First-principles data

[PBEsol ΔSCF on r2SCAN+rVV10 geometries] bare NiSi (010) substrate (Pnma axes, b < a, c), O atom (bonded to 2 Si and Ni of the surface) of reacted O3 (split into O (on Si) and 2 × O (on Ni and Si)), coverage 0.89 per nm² (remark: not checked against measurements; the thin slab distorts; the surface is metastable, as it has a lower form; other products may be lower): core-level O 1s binding-energy shift (relative to O bonded to 2 O in gaseous O3, after adding the adsorbate-free surface's work function) = -11.32 eV
[transition-state theory on ωB97M-V//r2SCAN+rVV10] a-HfO2 (6.7 OH/nm²), bis(ethylcyclopentadienyl)ruthenium adsorbed on a full inhibitor layer of (dimethylamino)trimethylsilane (bound by SiMe3(NMe2) + H* → SiC3H9* + C2H7N; 2.5 per nm²), 1.19 nm² cell, gas at 10 Pa (remark: not checked against measurements; one patch of a glass that a learned potential made; with estimated vibrations): log₁₀ of the equilibrium fractional surface coverage of the undissociated molecule at 250 °C, reactions excluded = -5.2
[rev-vdW-DF2] AlHCl_ads → AlCl_ads + H_ads on aluminum-terminated Al3Ta(110) (remark: this method puts whole depositions too far uphill): reaction energy with each species adsorbed separately = 0.63 eV
[r2SCAN+rVV10] individual Fe atom on a free-standing 1H-MoSe2 membrane with a single-atom Mo vacancy (remark: not checked against measurements; the atom falls into the opening, which then holds it; leaving the opening costs more): energy barrier for passing through the monolayer from the landing site = 0.00 eV
[r2SCAN on r2SCAN+rVV10 geometries] fluorosilicate glass (SiOF) with 7% F (modelled as Si36F8O68), reaction Si-F + HCl → Si-Cl + HF of one molecule with one Si-F bond, lowest found in a search over such bonds (remark: the same calculation in r2SCAN+rVV10 missed its lab check on reaction energies; the glass is a bond-switching model): reaction energy ΔE (from the isolated molecule and bare glass, byproduct released as gas, negative if favorable) = 0.56 eV
[B2GP-PLYP-D3(BJ)//ωB97X-D3(BJ)] dissociative electron ionisation of an isolated SnF(OH) molecule into SnF⁺, neutral OH and 2 outgoing electrons (remark: not checked against measurements): thermodynamic energy threshold E_thr at 0 K = 11.34 eV
[LAK on r2SCAN geometries] a-In-Zn-O (cation ratio In:Zn = 1:2), In atom (neighbours O at 2.07, 2.13, 2.14, 2.16 and 2.31 Å; nearest metal Zn at 3.04 Å; 4.37 Å from the defect) at an O vacancy (charge +1; the missing O was bonded to 3 Zn; nearest metals Zn at 1.7 Å, Zn at 1.8 Å, Zn at 2.1 Å, Zn at 2.9 Å and Zn at 3.2 Å) (remark: a learned potential made the glass; it may ionize in a larger cell; this form is never the stable one in HSE06): integrated s spin density within the atom's PAW sphere = 0.002 electrons, p-projected spin density integrated over the atomic PAW sphere = 0.000 electrons, d component of the site-projected spin magnetisation (PAW sphere) = 0.000 electrons
[PBEsol ΔSCF on r2SCAN+rVV10 geometries] bare α-Al2O3(0001), surface Al atom (bonded to 3 O, and to O of the adsorbate; 0.3 Å above the adsorbate-free surface's top heavy atom) beside intact adsorbed Si(OEt)4, coverage 0.73 per nm² (remark: its lab check passed, but had no case like this): Al 2p3/2 chemical shift referenced to the substrate's own Al 2p3/2 line = -0.02 eV
[r²SCAN] amorphous InGaZnO4 with a low mass density of 5.24 g cm⁻³, O atom (bonded to 1 In, 1 Ga and 1 Zn at 1.85 to 2.03 Å), defect-free, quenched sample 1 (remark: such values missed their lab check; a learned potential made the glass): nuclear quadrupole coupling constant C_Q of ¹⁷O = 5.85 MHz, quadrupole asymmetry parameter η = 0.44
[harmonic transition-state theory on RPBE//rev-vdW-DF2] the reaction CF3C(O)2CHC(CF3)O* → CHC(CF3)O* + CF3C(O)O* on Ru(0001): base-10 logarithm of the forward reaction rate constant in s⁻¹ at 200 °C = 11.8, base-10 logarithm of the forward reaction rate constant in s⁻¹ at 300 °C = 12.1, base-10 logarithm of the forward reaction rate constant in s⁻¹ at 400 °C = 12.3, log10 of the reverse reaction rate per site in s⁻¹ at unit coverages and 300 °C = -1.2
[a collision-limit estimate on ωB97M-V//PBE0-D3(BJ)] gas-phase reaction InCl2(OPh) → InCl2 + OPh (remark: not checked against measurements): maximum possible log10 k∞ at 200 °C, k∞ in s⁻¹ = -5.2, maximum possible log10 k∞ at 300 °C, k∞ in s⁻¹ = -0.9, maximum possible log10 k∞ at 400 °C, k∞ in s⁻¹ = 2.1
[DD-PBE0 on HSE06 geometries] HfSiO4 (space group I41/amd), vacancy of Hf, charge -1, spin 1/2, about C1 symmetry, nucleus: Si with 4 O at 1.61 to 1.69 Å, 1.69 Å from the atom with the most spin (remark: this charge is never the stable one; the isotropic part lacks core polarization): Si-29 contact hyperfine constant = 33.0 MHz, ²⁹Si anisotropic hyperfine parameter b (with A∥ = a + 2b) = -1.02 MHz